Calculated properties

Formula, Symmetry, Case, Functional, Remark, Result
V3GeN, "Cmcm, No. 63", "r2SCAN structure, axes a < c < b", LAK + Boltzmann transport with a constant mean free path, "the same calculation in r2SCAN missed its lab check; a lower, magnetic state may exist; a component's sign depends on the scattering that is assumed", "295 K ordinary Hall coeff. (low field, B along a, − for electrons, + for holes) 0.224 ×10⁻¹⁰ m³/C; ordinary Hall coefficient R0 at 295 K in a weak field parallel to b (negative for electron-like carriers) -0.931 ×10⁻¹⁰ m³/C; weak-field ordinary Hall constant at 295 K for a c-axis field (positive if hole-like) -3.81 ×10⁻¹⁰ m³/C; direction-averaged ordinary low-field Hall coefficient RH at 295 K (negative for electrons) -1.50 ×10⁻¹⁰ m³/C"
Na3Pt4Ge4, "I-43m, No. 217", r2SCAN structure, PBEsol + Boltzmann transport with a constant relaxation time, the same calculation in r2SCAN missed its lab check on Hall coefficients for a constant mean free path, ordinary Hall coefficient R0 in the weak-field limit at 295 K (negative for electron-like carriers) 3.37 ×10⁻¹⁰ m³/C
YRh2Si2, "I4/mmm, No. 139", r2SCAN structure, LAK + Boltzmann transport with a constant mean free path, the same calculation in r2SCAN missed its lab check, "295 K ordinary Hall coeff. (low field, B along a, − for electrons, + for holes) 4.50 ×10⁻¹⁰ m³/C; weak-field ordinary Hall constant at 295 K for a c-axis field (positive if hole-like) 3.63 ×10⁻¹⁰ m³/C; direction-averaged ordinary low-field Hall coefficient RH at 295 K (negative for electrons) 4.21 ×10⁻¹⁰ m³/C"
MgAuGa, "P-62m, No. 189", r2SCAN structure, PBEsol + Boltzmann transport with a constant relaxation time, the same calculation in r2SCAN missed its lab check on Hall coefficients for a constant mean free path; the mean Hall coefficient's sign depends on the scattering that is assumed, "295 K ordinary Hall coeff. (low field, B along a, − for electrons, + for holes) 0.890 ×10⁻¹⁰ m³/C; weak-field ordinary Hall constant at 295 K for a c-axis field (positive if hole-like) 2.59 ×10⁻¹⁰ m³/C; direction-averaged ordinary low-field Hall coefficient RH at 295 K (negative for electrons) 1.46 ×10⁻¹⁰ m³/C"
Nb4N5, "I4/m, No. 87", r2SCAN structure, r2SCAN + Boltzmann transport with a constant relaxation time, this method missed its lab check on Hall coefficients for a constant mean free path; so anisotropic that a polycrystal's value can lie far from the mean, "295 K ordinary Hall coeff. (low field, B along a, − for electrons, + for holes) -1.41 ×10⁻¹⁰ m³/C; weak-field ordinary Hall constant at 295 K for a c-axis field (positive if hole-like) -6.45 ×10⁻¹⁰ m³/C; direction-averaged ordinary low-field Hall coefficient RH at 295 K (negative for electrons) -3.09 ×10⁻¹⁰ m³/C"
Li2MgTl, "Fm-3m, No. 225", r2SCAN structure, PBEsol + Boltzmann transport with a constant mean free path, the same calculation in r2SCAN missed its lab check, ordinary Hall coefficient R0 in the weak-field limit at 295 K (negative for electron-like carriers) 0.707 ×10⁻¹⁰ m³/C
NaAlSi, "P4/nmm, No. 129", r2SCAN structure, LAK + Boltzmann transport with a constant mean free path, the same calculation in r2SCAN missed its lab check; a component's sign depends on the scattering that is assumed; so anisotropic that a polycrystal's value can lie far from the mean, "295 K ordinary Hall coeff. (low field, B along a, − for electrons, + for holes) 339 ×10⁻¹⁰ m³/C; weak-field ordinary Hall constant at 295 K for a c-axis field (positive if hole-like) -12.6 ×10⁻¹⁰ m³/C; direction-averaged ordinary low-field Hall coefficient RH at 295 K (negative for electrons) 222 ×10⁻¹⁰ m³/C"
Zr2Zn, "I4/mmm, No. 139", r2SCAN structure, r2SCAN + spin-orbit coupling + Boltzmann transport with a constant relaxation time, the same calculation in r2SCAN missed its lab check on Hall coefficients for a constant mean free path; the lattice has imaginary phonons at 295 K in one or more functionals, "295 K ordinary Hall coeff. (low field, B along a, − for electrons, + for holes) -3.04 ×10⁻¹⁰ m³/C; weak-field ordinary Hall constant at 295 K for a c-axis field (positive if hole-like) -2.78 ×10⁻¹⁰ m³/C; direction-averaged ordinary low-field Hall coefficient RH at 295 K (negative for electrons) -2.96 ×10⁻¹⁰ m³/C"
hcp Zr, -, r2SCAN structure, r2SCAN + Boltzmann transport with a constant mean free path, this method missed its lab check, "295 K ordinary Hall coeff. (low field, B along a, − for electrons, + for holes) -2.91 ×10⁻¹⁰ m³/C; weak-field ordinary Hall constant at 295 K for a c-axis field (positive if hole-like) 0.925 ×10⁻¹⁰ m³/C; direction-averaged ordinary low-field Hall coefficient RH at 295 K (negative for electrons) -1.63 ×10⁻¹⁰ m³/C"
Ti3Rh2In3, P-62m, r2SCAN structure, r2SCAN + Boltzmann transport with a constant mean free path, this method missed its lab check; a component's sign depends on the scattering that is assumed; so anisotropic that a polycrystal's value can lie far from the mean, "295 K ordinary Hall coeff. (low field, B along a, − for electrons, + for holes) -2.04 ×10⁻¹⁰ m³/C; weak-field ordinary Hall constant at 295 K for a c-axis field (positive if hole-like) -25.4 ×10⁻¹⁰ m³/C; direction-averaged ordinary low-field Hall coefficient RH at 295 K (negative for electrons) -9.84 ×10⁻¹⁰ m³/C"
Ta3Ga2, "P4/mbm, No. 127", r2SCAN structure, r2SCAN + spin-orbit coupling + Boltzmann transport with a constant relaxation time, the same calculation in r2SCAN missed its lab check on Hall coefficients for a constant mean free path; so anisotropic that a polycrystal's value can lie far from the mean, "295 K ordinary Hall coeff. (low field, B along a, − for electrons, + for holes) 3.07 ×10⁻¹⁰ m³/C; weak-field ordinary Hall constant at 295 K for a c-axis field (positive if hole-like) -1.09 ×10⁻¹⁰ m³/C; direction-averaged ordinary low-field Hall coefficient RH at 295 K (negative for electrons) 1.68 ×10⁻¹⁰ m³/C"
LiPd2Sn, Fm-3m, r2SCAN structure, r2SCAN + Boltzmann transport with a constant relaxation time, this method missed its lab check on Hall coefficients for a constant mean free path; the lattice has imaginary phonons at 295 K in one or more functionals, ordinary Hall coefficient R0 in the weak-field limit at 295 K (negative for electron-like carriers) 0.232 ×10⁻¹⁰ m³/C
YAu, Cmcm, axes a < c < b, PBEsol + Boltzmann transport with electron-phonon scattering, the same calculation in r2SCAN missed its lab check on Hall coefficients for a constant mean free path; the functionals disagree on the Hall coefficient's sign, "295 K ordinary Hall coeff. (low field, B along a, − for electrons, + for holes) -4.81 ×10⁻¹⁰ m³/C; ordinary Hall coefficient R0 at 295 K in a weak field parallel to b (negative for electron-like carriers) -0.678 ×10⁻¹⁰ m³/C; weak-field ordinary Hall constant at 295 K for a c-axis field (positive if hole-like) 5.18 ×10⁻¹⁰ m³/C; direction-averaged ordinary low-field Hall coefficient RH at 295 K (negative for electrons) -0.103 ×10⁻¹⁰ m³/C"
rutile TaO2, P42/mnm, r2SCAN structure, r2SCAN + spin-orbit coupling + Boltzmann transport with a constant relaxation time, the same calculation in r2SCAN missed its lab check on Hall coefficients for a constant mean free path; the lattice has imaginary phonons at 295 K in one or more functionals; so anisotropic that a polycrystal's value can lie far from the mean, "295 K ordinary Hall coeff. (low field, B along a, − for electrons, + for holes) -1.72 ×10⁻¹⁰ m³/C; weak-field ordinary Hall constant at 295 K for a c-axis field (positive if hole-like) -3.59 ×10⁻¹⁰ m³/C; direction-averaged ordinary low-field Hall coefficient RH at 295 K (negative for electrons) -2.34 ×10⁻¹⁰ m³/C"
Ca5Pb3, "P63/mcm, No. 193", r2SCAN structure, r2SCAN + Boltzmann transport with a constant relaxation time, this method missed its lab check on Hall coefficients for a constant mean free path; so anisotropic that a polycrystal's value can lie far from the mean, "295 K ordinary Hall coeff. (low field, B along a, − for electrons, + for holes) -5.06 ×10⁻¹⁰ m³/C; weak-field ordinary Hall constant at 295 K for a c-axis field (positive if hole-like) -25.2 ×10⁻¹⁰ m³/C; direction-averaged ordinary low-field Hall coefficient RH at 295 K (negative for electrons) -11.8 ×10⁻¹⁰ m³/C"
La3Nb2N6, I4/mmm, r2SCAN structure, r2SCAN + Boltzmann transport with a constant mean free path, "this method missed its lab check; so anisotropic that a polycrystal's value can lie far from the mean; numerically unsure, as it hardly conducts in one direction", "295 K ordinary Hall coeff. (low field, B along a, − for electrons, + for holes) -25.3 ×10⁻¹⁰ m³/C; weak-field ordinary Hall constant at 295 K for a c-axis field (positive if hole-like) -10.5 ×10⁻¹⁰ m³/C; direction-averaged ordinary low-field Hall coefficient RH at 295 K (negative for electrons) -20.4 ×10⁻¹⁰ m³/C"